First-principles data

formula; space group; system; method; remark; result
Ru2Si; Pnma; V_Si; r2SCAN + transition-state theory with r2SCAN vibrations; "this method missed its lab check on diffusion in compounds; its lowest form is Ru vacancy plus Ru on Si's site"; log10 of the defect diffusion coefficient along the a axis in cm²/s at 300 °C -25.2
Cu vacancy on Al-terminated C2/m CuAl(110); -; ideal surface cut, minimum-energy termination, setting with β = 125°; r2SCAN + transition-state theory with r2SCAN vibrations; "this method missed its lab check on pure metals' adatoms; its lowest form is Al vacancy plus Al on Cu's site; a lower path may exist; a lower form of the defect may exist; may depend on the cell's size; this ideal face wouldn't be stable in equilibrium; the path runs obliquely to this direction"; log10 of the single-defect diffusivity in the [1-10] direction in cm² s⁻¹ at 300 °C -13.7